Simulation summary

B3LYP-D4/C-PCM with no outer waters gives [MoCl(OH)<sub>5</sub>]²⁻(aq) (spin-1 octahedral complex) a Mo–Cl bond distance of 2.519 Å, a shortest Mo–OH bond length of 2.016 Å and a maximum Mo–O bond length to a hydroxide ligand of 2.046 Å.
B3LYP-D4/C-PCM with no outer waters gives aqueous [MoOCl2(OH)2(H2O)]⁻ (distorted octahedral, doublet) a Mo–Cl bond distance of 2.454 Å, a Mo–O(oxo) bond distance of 1.685 Å, a shortest Mo–OH bond length of 1.951 Å, a maximum Mo–O bond length to a hydroxide ligand of 1.959 Å and a Mo–OH₂ distance of 2.500 Å.